{"compound": "cubic TiGe", "space_group": "#216", "method": "SevenNet-0 (machine-learned potential)", "volume per atom [Å³ per atom]": 24.8}
{"compound": "monoclinic SnSi3C2Ge2", "space_group": "#6", "method": "optB88-vdW", "volume per atom [Å³ per atom]": 16.3}